Computed values

Formula, Space group, Case, Method, Remark, Calculated energy gap [eV], experimental value
AlB2N3, C2/m, pressurized to 1.5 GPa, HSE06@PBE, -, 4.30, -
RbFeO6I, P312, -, revPBE0, -, 3.84, -
Zr6MoWN12, Cm, +0.5% axial strain in the [010] direction, PBEsol, -, 1.42, -
C11H20N2O3, P1, -, r²SCAN+D3(BJ), -, 5.15, -
La2O3, P-3m1, keeping the Pu2O3 lattice, HSE06, doubtful: it relaxed to a cell whose proportions differ from the given one's by over 8%, 5.08, unstrained La2O3 (P-3m1): band gap = 6.0 eV
Ge2Bi2Se5, Cm, -, GLLB-SC, -, 0.90, -
Zr3NbIn2C2, P3m1, -, HSE06, -, 0.00, -
C2H6Zn, P21/c, pressurized to 6 GPa, GW (G₀W₀@r²SCAN), -, 5.81, -